Calculated properties

AbC AcB-stacked antiparallel heterobilayer of SnS₂ on HfS₂, site letters run upward, cations lowercase and anions uppercase, layers constrained to equal in-plane lattice constants | DFT (LDA) (remark: not checked against measurements) | interlayer spacing between the facing atomic planes: 2.811 Å | electrostatic potential step (vacuum above minus below): 28.5 mV | interlayer shear mode of rigid layers: 18.8 cm-1 | interlayer breathing mode of rigid layers: 35.5 cm-1